a-SiO2 surface at a coverage of 4.1 OH/nm², band of the O-C stretch of CH3 bonded to O (mixed with the Si-O stretch of O bonded to Hf and Si; the 3rd highest in wavenumber of 3 such; 2 modes per cell) at the reacting site before the step O-H* + O-Hf(OMe)3* → (O)2Hf(OMe)2* + MeOH (earlier: Hf(OMe)4 monomer binds at O-H and loses OMe as MeOH), cell covering 1.5 square nanometres
functional: PBEsol
remark: not checked against measurements; one small patch, and a learned potential made the glass; rough, from few k-points
infrared intensity per cell, sum of the two in-plane polarizations: 300 km/mol